- AgIn8 (#139): r²SCAN a 9.926 Å, c lattice constant 4.561 Å, theoretical density 7.586 g/cm³, mean nearest-neighbour distance 3.202 Å, minimum distance from In to its nearest neighbors 3.171 Å, longest In bond length in the first coordination shell 3.438 Å
- Mg6CuGa2 (#189): WC DOS within ~0.2 eV of EF 0.379 states/eV per atom
- MoP2 (#36): vdW-DF-cx DOS within ~0.2 eV of EF 0.169 states/eV per atom
- FeGa2S4 (#164), opposite spins on successive (0001) layers: LDA (remark: doubtful: it includes the strain energy of another functional's geometry) E − EFM (reference started ferromagnetic) -8.71 meV per Fe atom
- Ru2CoNi2Al3 (R3m), +1% uniaxial strain along [1-100]: PBEsol calculated electronic band gap 0.0 eV
- SnIBr2 (#12), biaxial ε∥ = -2%, (001) plane: r²SCAN+D3(BJ) calculated lowest direct bandgap 2.312 eV
- SnTeS4 (#2), biaxial ε∥ = -0.5%, (100) plane: rev-vdW-DF2 average electron effective mass 0.56 m0
- BaPd2Ga (#166), biaxial ε∥ = -0.5%, (0001) plane: r²SCAN DOS within ~0.2 eV of EF 0.455 states/eV per atom, average vF 5.391 10⁵ m/s, elastic strain energy 0.654 meV atom⁻¹, mean in-plane stress (negative in compression) -0.687 GPa
- Fe6ZnGe (#123): PBEsol DOS within ~0.2 eV of EF 0.552 states/eV per atom, electron spin polarization in an energy window around EF -6.19 %, largest local magnetic moment (spin contribution) 2.400 μB
- Mo4Ir3Ni3 (P3m1): MACE-MPA-0 (machine-learned potential) minimum optical phonon frequency ω_min at the Γ point (imaginary modes negative) -41.42 cm⁻¹
- ordered LiSn0.5Ge0.5Se2 (#121): WC calculated lowest direct bandgap 1.423 eV
- WRu4 (I4/m): MACE-MPA-0 (machine-learned potential) elastic stiffness c44 204.6 GPa, Poisson's ratio (Voigt–Reuss–Hill average) 0.291, longitudinal sound velocity vl (polycrystalline) 6.330 km/s, isotropic aggregate VS 3.435 km/s, ΘD (elastic) 468.4 K
- Sc3Ni2Cu (P-3m1): MACE-MPA-0 (machine-learned potential) atomic volume 16 A^3/atom
- TaZr2S2Se4 (#156): SevenNet-l3i5 (machine-learned potential) (remark: doubtful: it includes the strain energy of another functional's geometry) heat of formation -1.1 eV per atom
- Sc2SnN3 (#164): PET-OMAD-S (machine-learned potential) bulk modulus K 180 GPa
- Sr3TeS6 (C2/m): vdW-DF3-opt2 (remark: doubtful: the gap is so narrow that the bands may be crossed or inverted) calculated electronic band gap 0.0 eV